Q: What does RPBE ΔSCF on r²SCAN+rVV10 geometries give for a surface Rh atom (bonded to 9 Rh, and to Si of the adsorbate; 0.1 Å above the adsorbate-free surface's top heavy atom) beside reacted SiHCl3 (split into Cl2Si (on Rh), H (on Rh) and Cl (on Rh)) on bare (111)-oriented rhodium surface (adsorbed at an areal density of 1.01/nm²) (remark: its lab check passed, but had no case like this; other products may be lower)?
A: The binding energy of the Rh 3d5/2 photoemission line (zero at the Fermi level, calibrated using one measured line) is 306.94 eV and the Rh 3d5/2 relative binding energy (substrate line set to zero) is -0.28 eV.